Simulation summary

[DFT-r2SCAN] ZnTa₂TiC₂ in P6₃/mmc: shear modulus = 125 GPa, Young's modulus = 309 GPa
[DFT-PBEsol] Pt₈V (411) surface in I4/mmm: surface energy = 2.16 J/m²
[r2SCAN+rVV10] KCoGa4 in Pmma: density = 5.24 g/cm³, energy above competing phases = 124 meV/atom, cohesive energy = 3.11 eV/atom, states at Fermi level = 0.42 per eV per atom
[the study of adsorption in HSE06+D4 (starting from r2SCAN's structures)] ZrMgO₃ (0001) surface in R-3: adsorption energy of F by HSE06+D4 = 1.94 eV
[DFT-r2SCAN] MnGd₁₅Ca₈O₃₂ in C2/m: shear modulus = 45 GPa, Young's modulus = 118 GPa
[DFT-HSE06] Pa(OH)₅·H₂O in Cm: calculated least direct gap = 5.04 eV
[the study of a defect (r2SCAN, against HSE06's band edges, with one trapped carrier's self-interaction removed)] AlInCdGeP₄ in I-4, point defect Si_Al: defect's formation energy in mid-gap, under the growth that favours it = 0.35 eV
[the study of a defect (r2SCAN, against HSE06's band edges)] Sc₂YK₃Se₂S₄ in C2/m, point defect P_S: defect's formation energy in mid-gap, under the growth that favours it = 1.15 eV
[DFT-PBEsol] PtGe₃O₈ in C2/m: bulk modulus = 232 GPa
[DFT-r2SCAN] Al₇In₅N₇ (0001) surface in P3m1 (remark: on the first side of (0001), next to In): barrier to splitting gaseous H2 in r2SCAN = 1.39 eV, transition-state energy for splitting H2 in r2SCAN = 1.39 eV, energy of H2's fragments side by side in r2SCAN = 1.22 eV
[DFT (LDA)] Zr₂NiTe₂ in P-3m1: density = 7.14 g/cm³, energy above competing phases = 403 meV/atom, states at Fermi level = 1.38 per eV per atom
[DFT-HSE06] CrAlO₃ in R32: calculated least direct gap = 5.13 eV
[r2SCAN, for its lowest face] ScTaC2 in R-3m: surface energy = 1.62 J/m², work function = 4.19 eV
[DFT-r2SCAN] Pd₂La in I4/mmm: formation energy = -0.83 eV per atom
[DFT-PBEsol] MgTiPt2 in Fm-3m, (111) surface: work function = 3.98 eV
[DFT-r2SCAN] Ba12Zr9Mo2O36 in P-3m1: volume = 14.9 Å³ per atom
[DFT-r2SCAN] InLiNa₄O₄ in Pmmn: net magnetic moment = 0.00 μB per atom
[r2SCAN+rVV10] Sc(O₂)(OH)·3H₂O in Cm: formation energy = -1.40 eV per atom
[DFT-r2SCAN] Nb₁₂Sb₇Te₂₁ in R3m: formation energy = -0.46 eV per atom
[DFT-r2SCAN] Ba₄Al₆O₁₄ in Cmc2₁: density = 3.76 g/cm³, energy above competing phases = 18 meV/atom, cohesive energy = 6.05 eV/atom
[DFT-r2SCAN] WTi₄C₄N in C2/m: formation energy = -1.02 eV per atom
[DFT-r2SCAN] Mo₈Al₃N₁₆ in R-3m: calculated band gap = 0.00 eV
[DFT-r2SCAN] Sr2IrTaO6 in P21/c, (100) surface: surface energy = 1.76 J/m²
[DFT-HSE06] LuBa₂HO₃ in P4/nmm: calculated least direct gap = 4.71 eV, calculated band gap with spin-orbit coupling = 4.63 eV
[DFT-r2SCAN] NiLu₂Ge₆ in C2/m, point defect Hᵢ (remark: in a cell of 18 atoms): binding energy of one added H atom = -0.53 eV, volume that one added H atom takes up = 1.3 Å³
[DFT-r2SCAN] Al₂TmGe₂ (113) surface in P4/nmm: surface energy = 0.55 J/m²
[DFT-r2SCAN] Ti₃O₃N₂ in Cmcm: volume = 11.4 Å³ per atom
[r2SCAN+U] Ti₃Rh₂Cl₁₈ in I4₁22: net magnetic moment = 0.00 μB per atom
[the study of a defect in HSE06 (with r2SCAN's lattice and size correction)] HgCuTeBr in Pmma, point defect Hᵢ: defect's donor level by HSE06, below the conduction-band bottom = 1.06 eV, defect's acceptor level by HSE06, above the valence-band top = 0.71 eV, defect's deepest level by HSE06, from the nearer band edge = 0.71 eV, formation energy of interstitial H⁺ at the valence-band top, from H2 gas, by HSE06 = 1.23 eV
[DFT-r2SCAN] BiMg4Se2I in I-4: shear modulus = 13 GPa, Young's modulus = 34 GPa
[DFT-r2SCAN] Mg3Hg2Be5F20 in Fddd: formation energy = -3.17 eV per atom
[DFT-PBEsol] CoMn in P4/mmm: formation energy = -0.07 eV per atom